## hexagonal ZnPa$_{2}$Si$_{3}$ (P$\bar{6}$m2)
r2SCAN results
wavelength of the reflectance dip: 670 nm
R at the reflectance dip: 46 %

## tetragonal Cu$_{12}$Hf (I4/mmm)
r2SCAN results
wavelength of the reflectance dip: 520 nm
R at the reflectance dip: 59 %

## monoclinic ReGe$_{2}$ (C2/m)
r2SCAN results
wavelength of the reflectance dip: 560 nm
R at the reflectance dip: 40 %

## hexagonal PtMgCe (P$\bar{6}$2m)
r2SCAN results
wavelength of the reflectance dip: 400 nm
R at the reflectance dip: 36 %

## tetragonal Al$_{4}$InZn$_{3}$Ba$_{2}$ (P$\bar{4}$m2)
r2SCAN results
wavelength of the reflectance dip: 520 nm
R at the reflectance dip: 53 %

## Mg3RhAl3Si2 (P-62m)
r2SCAN results
wavelength of the reflectance dip: 470 nm
R at the reflectance dip: 49 %

## monoclinic Zn$_{4}$AgNi (C2/m)
r2SCAN results
wavelength of the reflectance dip: 570 nm
R at the reflectance dip: 56 %

## tetragonal Cu$_{3}$RuLa$_{4}$ (P4/mmm)
r2SCAN results
wavelength of the reflectance dip: 740 nm
R at the reflectance dip: 48 %